{"compound": "Hf4 N3", "space_group": "C2/m, No. 12", "method": "r2SCAN meta-GGA", "bulk modulus [GPa]": 232}
{"compound": "S1 Zr2", "space_group": "P6_3/mmc, No. 194", "method": "r2SCAN meta-GGA", "bulk modulus [GPa]": 125}
{"compound": "barium chromate(V) (Ba3Cr2O8)", "space_group": "R-3m, No. 166", "method": "r²SCAN+rVV10", "bulk modulus [GPa]": 84}
{"compound": "C1 Hf1 Nb1", "space_group": "Pmn2_1, No. 31", "method": "DFT (PBEsol)", "bulk modulus [GPa]": 200}
{"compound": "Al1 Ga10 Zn1 Zr4", "space_group": "Pmm2, No. 25", "method": "r²SCAN+rVV10", "bulk modulus [GPa]": 111}
{"compound": "Sc2Ni3Ge4", "space_group": "Cmce", "method": "r2SCAN meta-GGA", "bulk modulus [GPa]": 136}
{"compound": "Dy2 S6 Sc3", "space_group": "C2/m, No. 12", "method": "r2SCAN meta-GGA", "bulk modulus [GPa]": 85}
{"compound": "Fe1 Sb1 Ti1", "space_group": "F-43m, No. 216", "method": "r2SCAN meta-GGA", "bulk modulus [GPa]": 102}